First-principles data

BaZnSi2N4 [I-4] / WC / CBM effective mass: 0.31 m_0
ZnCdAl2Cl8 [P1] / rVV10 / CBM effective mass: 0.70 m_0
Cu3VO3Te [R3m] / MS-B86bl (remark: doubtful) / CBM effective mass: 2.54 m_0
YAuO2 [R-3m] / DFT-LDA / CBM effective mass: 0.37 m_0
Pb3CdSSe3 [Imm2] / DFT-LDA (remark: doubtful) / CBM effective mass: 0.17 m_0
Pb6S2TeSe3 [Cm] / r2SCAN meta-GGA (remark: doubtful) / CBM effective mass: 0.15 m_0
CdGa4P4S [R3m] / r2SCAN+D3(BJ)-ATM (remark: doubtful) / CBM effective mass: 0.16 m_0
MgAs4 [P21/c] / r2SCAN meta-GGA / CBM effective mass: 0.32 m_0
YBO2Se [Cmc21] / AM05 / CBM effective mass: 1.57 m_0
AuBO2 [Cc] / r2SCAN meta-GGA / CBM effective mass: 1.67 m_0
CdHgSeTe [Pm] / HSE06 hybrid DFT / CBM effective mass: 0.05 m_0
Al6BP7 [R3m] / TASK / CBM effective mass: 0.20 m_0
NaBiHf2O6 [Imm2] / AM05 / CBM effective mass: 0.64 m_0
MgGa2Se4 [P-42m] / rMGGAC (remark: doubtful: the run may have ended in a false, metastable or unconverged electronic or spin state) / CBM effective mass: 0.24 m_0
BaSrInAsO6 [F-43m] / r2SCAN+D3(BJ)-ATM / CBM effective mass: 0.19 m_0
TlCdRhF6 [P312] / r2SCAN meta-GGA / CBM effective mass: 1.67 m_0
RbIBr2 [P63/mmc] / SCAN / CBM effective mass: 0.90 m_0
HgZn5S4Te2 [R3] / MS0 / CBM effective mass: 0.14 m_0
KCaBiI6 [P312] / r2SCAN+D3(BJ)-ATM / CBM effective mass: 1.06 m_0
ordered Ga0.5Al0.5Sb [Pmc21] / DFT (PBEsol) (remark: doubtful) / CBM effective mass: 0.13 m_0
ordered ZnSe0.75Te0.25 [Cm] / DFT (PBEsol) / CBM effective mass: 0.09 m_0
Rb2PbCl6 [P-3m1] / DFT (PBEsol) / CBM effective mass: 0.49 m_0
Sc2SSe2 [R-3m] / r2SCAN meta-GGA / CBM effective mass: 0.62 m_0
Hf3Si4C7 [R3m] / HSE06 hybrid DFT / CBM effective mass: 0.66 m_0
Al3As2Sb [P3m1] / r2SCAN meta-GGA / CBM effective mass: 0.33 m_0
Na3AgCl3Br [Pm-3m] / AM05 / CBM effective mass: 0.34 m_0
Zn6SSe2Te3 [Pm] / r2SCAN-L / CBM effective mass: 0.13 m_0
CaMgSe2 [R3m] / DFT (PBEsol) / CBM effective mass: 0.73 m_0
Sc2Se3 [R-3] / DFT (PBEsol) / CBM effective mass: 0.95 m_0
Mg2ZnSeTe2 [I-4m2] / r2SCAN meta-GGA / CBM effective mass: 0.18 m_0
CaMgTi2O6 [R3] / DFT-LDA / CBM effective mass: 3.37 m_0
BaSrHf3O8 [Cm] / vdW-DF-cx / CBM effective mass: 0.74 m_0